Computed values

According to r²SCAN+rVV10, β-AuTi3 (Pm-3n, #223) has a cohesive energy (E_c) of 5.03 eV per atom.
At the r²SCAN+rVV10 level, Mn2BiO5 (Pbam, #55) shows a cohesive energy (E_c) of 4.90 eV per atom.
At the r²SCAN+rVV10 level, Ti5BaO11 (P21/c, #14) shows a cohesive energy (E_c) of 6.85 eV per atom.
At the r²SCAN level, trippkeite (CuAs2O4) shows a cohesive energy (E_c) of 4.10 eV per atom.
According to r²SCAN+rVV10, NaCl-type ThC has a cohesive energy (E_c) of 7.46 eV per atom. Measurements on it find a cohesive energy of 7.35 eV per atom (cubic, atomization energy from thermochemical data at 298 K).
At the r²SCAN+rVV10 level, ZrW2O8 (P213) shows a cohesive energy (E_c) of 6.79 eV per atom.
According to r²SCAN, Co3V (P63/mmc, #194) has a cohesive energy (E_c) of 4.76 eV per atom.
According to r²SCAN, BiPdLa (F-43m, #216) has a cohesive energy (E_c) of 4.54 eV per atom.